Formula  Symmetry  Theory  Frequency of the most intense infrared-active mode [cm^-1]  IIR of the most intense line [km/mol per formula unit]  Volume-normalized sum of all IR mode intensities [km/mol per Å³]  Relative contribution of the strongest band to the total infrared intensity [%]  Maximum zone-center phonon frequency without the nonanalytic correction [cm^-1]
Mg3MnTe4  #115  r2SCAN+rVV10  241  1020  7.04  55  291